Computed values

hexagonal BaGa(BO3)F2 in P6_3/m, F-site S by r2SCAN with HSE06 band edges (remark: further charges may be stable) => luminescence band width at 300 K for capture of an electron by the defect with charge 0 0.66 eV
tetragonal CuAlS2 (copper aluminum sulfide) in P-4m2, Al-on-S antisite by r2SCAN with HSE06 band edges => luminescence band width at 300 K for capture of an electron by the defect with charge +1 0.28 eV
anatase TiO2 in I41/amd, Mo on Ti's site by r2SCAN with HSE06 band edges (remark: further charges may be stable) => free-to-bound emission linewidth at 300 K (hole capture in charge state +1) 0.63 eV
wolframite-type GaTaO4 in P2/c, Si on Ga's site by r2SCAN with HSE06 band edges => free-to-bound emission linewidth at 300 K (hole capture in charge state 0) 0.69 eV
cubic CaF2 (calcium fluoride) in Fm-3m, Ca interstitial by r2SCAN with HSE06 band edges => free-to-bound emission linewidth at 300 K (hole capture in charge state +1) 0.62 eV
monoclinic YBiSe3 (yttrium bismuth selenide) in P2_1/m, Y-site vanadium by r2SCAN+rVV10 with HSE06 band edges => luminescence band width at 300 K for capture of an electron by the defect with charge 0 0.31 eV
B-Ta2O5 in C2/c, V on Ta's site by r2SCAN with HSE06 band edges (remark: further charges may be stable) => free-to-bound emission linewidth at 300 K (hole capture in charge state -1) 0.62 eV
2H-MoS2, S-site F by DD-RSH-CAM => luminescence band width at 300 K for capture of an electron by the defect with charge +1 0.33 eV
cubic Sr2CoTaO6 (strontium cobalt tantalum oxide) in Fm-3m, Sr-site vacancy by r2SCAN with HSE06 band edges (remark: further charges may be stable) => luminescence band width at 300 K for capture of an electron by the defect with charge -1 0.55 eV
Zr2WO4(PO4)2 in Pbcn, Co on Zr's site by r2SCAN with HSE06 band edges (remark: further charges may be stable) => free-to-bound emission linewidth at 300 K (hole capture in charge state -2) 0.69 eV
Na3As-type Li3P, P-site vacancy by r2SCAN with HSE06 band edges (remark: further charges may be stable) => luminescence band width at 300 K for capture of an electron by the defect with charge +2 0.34 eV
stillwellite-type BaBPO5, O-site vacancy, 3b position, fractional coordinates 0.96, 0, 1/6 by r2SCAN with HSE06 band edges (remark: further charges may be stable) => free-to-bound emission linewidth at 300 K (hole capture in charge state +1) 1.14 eV
BaSi2O5 in Pnma, N on O's site, site 4c at 0.34 0.25 0.04 by r2SCAN with HSE06 band edges (remark: further charges may be stable) => luminescence band width at 300 K for capture of an electron by the defect with charge 0 0.81 eV
24R-SiC in R3m, C-site vacancy, Wyckoff site 3a, x = 0, y = 0, z = 0.24 by r2SCAN with HSE06 band edges => free-to-bound emission linewidth at 300 K (hole capture in charge state +1) 0.48 eV
rhombohedral Sc3InS6 (scandium indium sulfide) in R3, In-on-S antisite, site 9b, x/a = 0.01, y/b = 0.31, z/c = 0.1 by r2SCAN with HSE06 band edges (remark: further charges may be stable) => free-to-bound emission linewidth at 300 K (hole capture in charge state +2) 0.38 eV
monoclinic Ca3Ga2N4 (calcium gallium nitride) in C2/c, Ca-site vacancy, site multiplicity 4, Wyckoff letter e, coordinates 0 0.1 0.25 by r2SCAN with HSE06 band edges => luminescence band width at 300 K for capture of an electron by the defect with charge -1 0.45 eV
rhombohedral LiTaF6 (lithium tantalum fluoride) in R-3, Li-site vacancy by r2SCAN with HSE06 band edges => luminescence band width at 300 K for capture of an electron by the defect with charge 0 1.00 eV
hexagonal Ga(IO3)3 in P6_3, Li interstitial by r2SCAN with HSE06 band edges (remark: further charges may be stable) => free-to-bound emission linewidth at 300 K (hole capture in charge state 0) 0.79 eV
tetragonal perovskite BaTiO3, Ba-site Cu by DD-RSH-CAM (remark: By its imaginary polar vibration the perfect crystal would distort at 0 K, and these numbers are for the undistorted form) => luminescence band width at 300 K for capture of an electron by the defect with charge +1 0.81 eV
monoclinic InTa(PO4)2(SO4) in Cc, In-site Sn by r2SCAN with HSE06 band edges => free-to-bound emission linewidth at 300 K (hole capture in charge state 0) 0.82 eV
triclinic Bi3SbO7 in P-1, Sb-site Cr, Wyckoff site 1a, x = 0, y = 0, z = 0 by r2SCAN with HSE06 band edges => luminescence band width at 300 K for capture of an electron by the defect with charge -1 0.61 eV
Mg2B2O5 in P-1, Ge on B's site, site 2i at 0.16 0.12 0.83 by r2SCAN with HSE06 band edges (remark: further charges may be stable) => free-to-bound emission linewidth at 300 K (hole capture in charge state 0) 0.90 eV
monoclinic Mg2Si2As3P in C2, Mg-site Ni by r2SCAN with HSE06 band edges => free-to-bound emission linewidth at 300 K (hole capture in charge state -1) 0.22 eV
tetragonal ZnBr2 (zinc bromide) in I4_1/acd, Br-site O, Wyckoff position 16d at (0, 0.25, 0.0) by r2SCAN+rVV10 with HSE06 band edges (remark: further charges may be stable) => luminescence band width at 300 K for capture of an electron by the defect with charge 0 0.44 eV